First-principles data

1. Ti5Au2Al [I4/mmm]: r²SCAN mean Bader basin volume (Ti) 13.6 Å³, mean Bader basin volume (Au) 22.5 Å³, mean Bader basin volume (Al) 21.3 Å³
2. Ba2ScInSe5 [Cmc21]: r2SCAN+rVV10 mean Bader basin volume (Ba) 26.7 Å³, mean Bader basin volume (Sc) 11.4 Å³, mean Bader basin volume (In) 19.8 Å³, mean Bader basin volume (Se) 34.7 Å³
3. Ca2LaGeN [P4/mmm]: r²SCAN mean Bader basin volume (Ca) 14.5 Å³, mean Bader basin volume (La) 23.5 Å³, mean Bader basin volume (Ge) 45.7 Å³, mean Bader basin volume (N) 17.4 Å³
4. hexagonal B$_3$Fe$_7$Y$_2$ [P6/mmm, No. 191]: r²SCAN mean Bader basin volume (Y) 14.3 Å³, mean Bader basin volume (Fe) 13.0 Å³, mean Bader basin volume (B) 10.3 Å³
5. Ba2Pd12Bi7 [P-3]: r²SCAN mean Bader basin volume (Ba) 26.4 Å³, mean Bader basin volume (Pd) 20.3 Å³, mean Bader basin volume (Bi) 24.4 Å³
6. rhombohedral K$_4$Pa$_3$Te$_8$U [R$\bar{3}$m, No. 166]: r2SCAN+rVV10 mean Bader basin volume (K) 22.0 Å³, mean Bader basin volume (Pa) 24.8 Å³, mean Bader basin volume (U) 24.4 Å³, mean Bader basin volume (Te) 47.6 Å³
7. monoclinic AgO$_3$V [P2$_1$/m, No. 11]: r²SCAN mean Bader basin volume (Ag) 22.9 Å³, mean Bader basin volume (V) 7.2 Å³, mean Bader basin volume (O) 15.4 Å³
8. tetragonal Cu$_2$Ga$_2$La [I4/mmm, No. 139]: r²SCAN mean Bader basin volume (La) 22.1 Å³, mean Bader basin volume (Cu) 16.3 Å³, mean Bader basin volume (Ga) 18.6 Å³
9. Sc3Pd [Cmcm]: r²SCAN mean Bader basin volume (Sc) 17.7 Å³, mean Bader basin volume (Pd) 34.6 Å³
10. Sc5Ga5Al2 [C2/m]: r²SCAN mean Bader basin volume (Sc) 12.5 Å³, mean Bader basin volume (Ga) 26.3 Å³, mean Bader basin volume (Al) 14.5 Å³
11. cubic BaCa$_2$Sr [F$\bar{4}$3m, No. 216]: r²SCAN mean Bader basin volume (Ba) 45.6 Å³, mean Bader basin volume (Sr) 39.0 Å³, mean Bader basin volume (Ca) 58.4 Å³
12. monoclinic B$_2$Ba$_2$PbS$_6$ [C2/m, No. 12]: r2SCAN+rVV10 mean Bader basin volume (Ba) 27.1 Å³, mean Bader basin volume (Pb) 24.1 Å³, mean Bader basin volume (B) 4.5 Å³, mean Bader basin volume (S) 30.5 Å³
13. monoclinic O$_5$SiY$_2$ [P2$_1$/c, No. 14]: r²SCAN mean Bader basin volume (Y) 12.3 Å³, mean Bader basin volume (Si) 2.8 Å³, mean Bader basin volume (O) 14.5 Å³
14. orthorhombic Cu$_6$Mg$_6$Sr [Immm, No. 71]: r²SCAN mean Bader basin volume (Sr) 19.0 Å³, mean Bader basin volume (Mg) 8.1 Å³, mean Bader basin volume (Cu) 26.0 Å³
15. rhombohedral Eu$_3$Pd$_2$ [R$\bar{3}$, No. 148]: r²SCAN mean Bader basin volume (Eu) 24.7 Å³, mean Bader basin volume (Pd) 32.0 Å³
16. rhombohedral Fe$_9$Nb$_2$Zr [R$\bar{3}$m, No. 166]: r²SCAN mean Bader basin volume (Zr) 14.1 Å³, mean Bader basin volume (Nb) 15.2 Å³, mean Bader basin volume (Fe) 13.2 Å³
17. cubic F$_6$Ni$_3$O$_6$Sb$_4$ [I$\bar{4}$3m, No. 217]: r2SCAN+U mean Bader basin volume (Ni) 8.5 Å³, mean Bader basin volume (Sb) 19.8 Å³, mean Bader basin volume (O) 13.6 Å³, mean Bader basin volume (F) 13.3 Å³
18. tetragonal Al$_3$Ni$_{12}$V [P4/mmm, No. 123]: r²SCAN mean Bader basin volume (V) 8.9 Å³, mean Bader basin volume (Ni) 12.5 Å³, mean Bader basin volume (Al) 5.0 Å³
19. NbRh5In4 [P4/mmm]: r²SCAN mean Bader basin volume (Nb) 13.6 Å³, mean Bader basin volume (Rh) 18.0 Å³, mean Bader basin volume (In) 14.9 Å³
20. monoclinic As$_4$HfNiPd$_3$Ti$_2$ [Pm, No. 6]: r²SCAN mean Bader basin volume (Hf) 13.4 Å³, mean Bader basin volume (Ti) 10.5 Å³, mean Bader basin volume (Ni) 12.6 Å³, mean Bader basin volume (Pd) 18.0 Å³, mean Bader basin volume (As) 20.4 Å³
21. CaGe4O9 [C2]: r²SCAN mean Bader basin volume (Ca) 13.3 Å³, mean Bader basin volume (Ge) 7.0 Å³, mean Bader basin volume (O) 14.2 Å³
22. rhombohedral Ac$_6$NpO$_{12}$ [R$\bar{3}$, No. 148]: r2SCAN+U mean Bader basin volume (Ac) 22.6 Å³, mean Bader basin volume (Np) 14.7 Å³, mean Bader basin volume (O) 16.4 Å³
23. Fe2Al9 [P21/c]: r²SCAN mean Bader basin volume (Fe) 34.2 Å³, mean Bader basin volume (Al) 10.7 Å³
24. tetragonal Ga$_4$GeSb$_2$Se [I$\bar{4}$2m, No. 121]: r2SCAN+rVV10 mean Bader basin volume (Ga) 19.5 Å³, mean Bader basin volume (Ge) 26.7 Å³, mean Bader basin volume (Sb) 35.4 Å³, mean Bader basin volume (Se) 32.0 Å³
25. monoclinic Ag$_2$Au$_2$Ge [C2/m, No. 12]: r²SCAN mean Bader basin volume (Ag) 16.7 Å³, mean Bader basin volume (Au) 19.6 Å³, mean Bader basin volume (Ge) 16.1 Å³
26. Ca2Pd2Sb [C2/c]: r²SCAN mean Bader basin volume (Ca) 14.2 Å³, mean Bader basin volume (Pd) 26.0 Å³, mean Bader basin volume (Sb) 32.0 Å³
27. Sc3RhIn3Si2 [P-62m]: r²SCAN mean Bader basin volume (Sc) 12.2 Å³, mean Bader basin volume (Rh) 22.5 Å³, mean Bader basin volume (In) 20.9 Å³, mean Bader basin volume (Si) 26.1 Å³
28. tetragonal InRh$_5$Y$_4$ [P4/mmm, No. 123]: r²SCAN mean Bader basin volume (Y) 14.3 Å³, mean Bader basin volume (Rh) 23.7 Å³, mean Bader basin volume (In) 16.6 Å³
29. orthorhombic S$_2$Se$_2$Tl$_3$V [Fmm2, No. 42]: r2SCAN+rVV10 mean Bader basin volume (Tl) 28.9 Å³, mean Bader basin volume (V) 10.3 Å³, mean Bader basin volume (Se) 32.6 Å³, mean Bader basin volume (S) 29.5 Å³
30. monoclinic Ba$_2$O$_8$Te$_3$ [C2/c, No. 15]: r2SCAN+rVV10 mean Bader basin volume (Ba) 26.0 Å³, mean Bader basin volume (Te) 22.9 Å³, mean Bader basin volume (O) 18.5 Å³
31. tetragonal B$_2$C$_2$Dy [P4/mbm, No. 127]: r²SCAN mean Bader basin volume (Dy) 14.4 Å³, mean Bader basin volume (B) 3.5 Å³, mean Bader basin volume (C) 14.6 Å³
32. monoclinic Ba$_2$Ge$_4$O$_{13}$Y$_2$ [C2/c, No. 15]: r²SCAN mean Bader basin volume (Ba) 24.1 Å³, mean Bader basin volume (Y) 12.5 Å³, mean Bader basin volume (Ge) 7.9 Å³, mean Bader basin volume (O) 15.1 Å³